Simulation summary

We ran RPBE//r2SCAN+rVV10 on the etch step (*N)2(*NH)SiH + HF(g) + HF(g) → (*N)(*NH)SiHF + *NH + HF(g) (HF breaking the Si-N back bond (to *N), with a second HF as the proton's relay) on β-Si₃N₄(0001) with 6.0 × 10¹⁴ Si-H and 6.0 × 10¹⁴ NH cm⁻² (supercell cross-section 1.50 nm²) (remark: r2SCAN+rVV10 missed its lab check on barriers) and found that its activation energy from the adsorbed state is 0.96 eV, its energy of the transition state with respect to the infinitely separated reactants is 0.44 eV and its reverse activation energy relative to the adsorbed products is 0.03 eV.